Computed values

Task: estimate the PBEsol result for barium metaniobate (C2/m) (-1.6% strain applied along the [001] axis).
Answer: lowest optical phonon at the zone centre (negative if imaginary) 81.08 cm⁻¹

Task: estimate the PET-OMAD-S (machine-learned potential) result for MgScCuSn (F-43m) (on the lattice of MgScPdSn).
Answer: lowest optical phonon at the zone centre (negative if imaginary) 81.36 cm⁻¹

Q: What does PBEsol give for half-Heusler HfPtGe (pressure: 5 GPa)?
A: The lowest optical phonon at the zone centre (negative if imaginary) is 182.6 cm⁻¹, the mean lattice thermal conductivity at 300 K is 21.53 W/(m K) and the mean lattice thermal conductivity at 300 K with a single isotope of each element is 22.15 W/(m K).

Task: estimate the optB88-vdW result for tantalum tetratelluride (P4/mcc) (+1.6% axial strain along [001] at fixed cross-section).
Answer: lowest optical phonon at the zone centre (negative if imaginary) 34.38 cm⁻¹